Computed values

r2SCAN with HSE06 band edges predicts that Cd replacing Hf (Cd<sub>Hf</sub>) in ferroelectric orthorhombic HfO<sub>2</sub> (remark: a further charge may be stable) has a highest stable charge state of 0.00 e and a lowest charge state that is stable of -2 e.

r2SCAN+rVV10 with HSE06 band edges gives I replacing S (I<sub>S</sub>) in 2H-WS<sub>2</sub> (#194) (remark: this method missed its lab check) a highest stable charge state of 1 e.

HSE06 gives Pb replacing Mg (Pb<sub>Mg</sub>) in MgO (#225) (remark: a further charge may be stable) a highest stable charge state of 2 e and a lowest charge state that is stable of 0.00 e.

r2SCAN with HSE06 band edges predicts that Zr replacing Li (Zr<sub>Li</sub>) in LiNbO3-type TaLiO<sub>3</sub> (remark: a further charge may be stable) has a highest stable charge state of 3 e and a lowest charge state that is stable of 0.00 e.

HSE06 gives Mg replacing In (Mg<sub>In</sub>) in GaInZnO<sub>4</sub> (#160) (remark: not checked against measurements) a highest stable charge state of 1 e and a lowest charge state that is stable of -1 e.

DD-RSH-CAM predicts that S replacing N (S<sub>N</sub>) in Al<sub>7</sub>InN<sub>8</sub> (#8) (an ordered alloy, on the 2a site with 4 Al neighbours at a mean 1.94 Å) (remark: a further charge may be stable; this method missed its lab check) has a highest stable charge state of 1 e and a lowest charge state that is stable of 0.00 e.

r2SCAN with HSE06 band edges gives Mo replacing Ge (Mo<sub>Ge</sub>) in GeSi<sub>3</sub> (#115) (an ordered alloy) (remark: a charge may not be stable; a further charge may be stable; this method missed its lab check) a highest stable charge state of 0.00 e and a lowest charge state that is stable of -1 e.

r2SCAN with HSE06 band edges gives Ag on Ga's site in wurtzite GaN (P63mc) a highest stable charge state of 1 e and a lowest charge state that is stable of -2 e.

r2SCAN with HSE06 band edges gives Mg at an interstitial site (Mg<sub>i</sub>) in hafnon (HfSiO<sub>4</sub>) (remark: a lower state may be missing; the carriers may be the host's own; a further charge may be stable) a highest stable charge state of 2 e and a lowest charge state that is stable of 0.00 e.

r2SCAN with HSE06 band edges predicts that As at an interstitial site (As<sub>i</sub>) in zinc-blende GeSi (remark: a lower state may be missing) has a highest stable charge state of 1 e and a lowest charge state that is stable of -1 e.

DD-RSH-CAM gives Ta replacing C (Ta<sub>C</sub>) in 3C-SiC (#216) (remark: a further charge may be stable) a highest stable charge state of 3 e and a lowest charge state that is stable of 0.00 e.

r2SCAN with HSE06 band edges predicts that an Y substitutional (Y<sub>C</sub>) in C (#227) (remark: a charge may not be stable; this method missed its lab check) has a highest stable charge state of 2 e.

HSE06 predicts that Si at an interstitial site (Si<sub>i</sub>) in rutile MgF<sub>2</sub> (#136) (remark: a lower state may be missing; this method missed its lab check) has a highest stable charge state of 4 e.

r2SCAN with HSE06 band edges predicts that Ru on Y's site in YAG (Y3Al5O12) (Ia-3d) (remark: the carriers may be the host's own; a charge may not be stable) has a highest stable charge state of 3 e.

r2SCAN with HSE06 band edges gives Zn at an interstitial site (Zn<sub>i</sub>) in zeta-Nb<sub>2</sub>O<sub>5</sub> (remark: a lower state may be missing; a further charge may be stable) a highest stable charge state of 2 e and a lowest charge state that is stable of 1 e.

r2SCAN with HSE06 band edges predicts that Au replacing Si (Au<sub>Si</sub>) in α-Si<sub>3</sub>N<sub>4</sub> (on the 6c site with 4 N neighbours at a mean 1.74 Å) (remark: a charge may not be stable; the carriers may be the host's own) has a highest stable charge state of 2 e.